Simulation summary

Sc₂TiCN₂ [#164] by r2SCAN -> magnetic moment 0.00 μB per atom
CuNi₃O₇ [#2] by r2SCAN -> magnetic moment 0.00 μB per atom
ordered Ga₀.₈Al₀.₂As [#82] by r2SCAN -> magnetic moment 0.00 μB per atom
CdInGaGeN₄ [#7] by r²SCANh -> magnetic moment 0.00 μB per atom